DFT results

Within DFT-r2SCAN, the (100) surface of HfIrGe (space group Pnma) (9.7 Å film) is found to have a work function Φ of 3.16 eV.
The (110) surface of MgAg2Zn (space group Fm-3m) (9.0 Å film) was studied in DFT-r2SCAN, where its work function Φ equals 4.34 eV.
The (110) surface of Ru4AuAl5 (space group P4/mmm) (4.3 Å film) was studied in DFT-PBEsol, where its work function Φ equals 4.76 eV.
Within optPBE-vdW, an isolated sheet of RuTlOCl4 is found to have a work function Φ of 6.72 eV.
Within HISS, the (1 0 0) surface of Mg4Ag3 (space group I4/mmm) (thickness t = 8.3 Å) is found to have a work function Φ of 3.71 eV.
Within DFT-r2SCAN, the (1 0 0) surface of CaRuCoSi2 (space group I-4m2) (thickness t = 6.0 Å) is found to have a work function Φ of 4.24 eV.
The (1 0 0) surface of LuPb2 (space group I4/mmm) (thickness t = 5.8 Å) was studied in vdW-DF2, where its work function Φ equals 3.04 eV.
Within HSE06+D3(BJ), a sheet of Ta2BSe2 (space group R-3m) (2 layers) (remark: doubtful) is found to have a work function Φ of 5.32 eV.
The (10-10) surface of Hf2TlC (space group P63/mmc) (14.3 Å film) was studied in DFT-PBEsol, where its work function Φ equals 3.67 eV.
A (110) film of Ti4IrCu (about 8 Å thick) was studied in DFT-r2SCAN, where its work function Φ equals 4.11 eV.
Within DFT-r2SCAN, the (1 0 0) surface of Ca2Zn3 (space group P4/mbm) (thickness t = 7.0 Å) is found to have a work function Φ of 2.60 eV.
The (10-10) surface of tricopper germanide (space group P63/mmc) (thickness t = 13.6 Å) was studied in HSE12s, where its work function Φ equals 4.58 eV. Experimentally, Cu3Ge (ε1, orthorhombic, Pmmn) has a work function of 4.47 eV (film, epitaxial on c-plane sapphire, average, calibrated against HOPG, KPFM).
The (0 0 1) surface of MoRu6 (space group C2/m) (thickness t = 11.9 Å) was studied in WC, where its work function Φ equals 4.06 eV.
Within vdW-DF3-opt2, the (0 1 0) surface of SrAg2GaSn (space group Imm2) (thickness t = 4.5 Å) is found to have a work function Φ of 3.84 eV.
The (10-10) surface of HfZr2C3 (space group P-3m1) (thickness t = 14.2 Å) was studied in WC, where its work function Φ equals 3.37 eV.
The (1 1 0) surface of Co2Ni3 (space group I4/mmm) (thickness t = 3.4 Å) was studied in DFT-HSE06 (remark: doubtful: the run may have ended in a false, metastable or unconverged electronic or spin state), where its work function Φ equals 4.57 eV.
The (11-20) surface of Sc4RhAu2Ag (space group R-3m) (thickness t = 11.8 Å) was studied in DFT-HSE06, where its work function Φ equals 3.58 eV.
Within DFT-r2SCAN, the (0 1 0) surface of Ta2Mo2C3 (space group C2/m) (thickness t = 4.6 Å) is found to have a work function Φ of 4.12 eV.
Within DFT-PBEsol, a thin (100)-oriented layer of ScZr2Co (≈9-Å-thick layer with the outermost Co substituted by Ir, indices in the ordered crystal's lattice basis) is found to have a work function Φ of 3.71 eV.
Within DFT-PBEsol, the (1 0 0) surface of AgCu (space group P4/nmm) (thickness t = 8.5 Å) is found to have a work function Φ of 4.40 eV.
Within r²SCAN+rVV10, the (0 1 0) surface of V2FePt3 (space group Cmmm) (thickness t = 22.6 Å) (remark: not the ground state; doubtful: the cells may be in different spin or electronic states, so their differences needn't come from the stated change) is found to have a work function Φ of 4.75 eV.
Within DFT-HSE06, a (10-10) film of Ba2YS3 (about 14 Å thick (on the ordered crystal's own axes), with Pb for the outermost Ba) is found to have a work function Φ of 3.73 eV.
Within HSE03, the (0 0 1) surface of Ta2Mn (space group I4/mmm) (thickness t = 4.8 Å) is found to have a work function Φ of 3.88 eV.
Within EV93, a neutral tellurium vacancy (next to 4 Zr) in a sheet of zirconium tritelluride (32-atom supercell) (remark: doubtful) is found to have a work function Φ of 4.39 eV.